Fe1 Pd1 Pt1 Zn1 [I-4m2, No. 119] by r2SCAN => density of states at the Fermi level 0.33 per eV per atom